At the PBEsol on rescaled r²SCAN geometries level, the Co-Co pair (Co on Cu's site) in cubic Cu in Fm-3m (supercell with 108 lattice sites) (remark: not checked against measurements; only an order of magnitude, with no vibrational entropy) shows a log10 of the equilibrium association constant K = [XY]/([X][Y]) in dilute solution at 100 °C (pair and free-solute concentrations per host atom) of 3.2 and a log10 of the equilibrium association constant K = [XY]/([X][Y]) in dilute solution at 400 °C (pair and free-solute concentrations per host atom) of 2.1.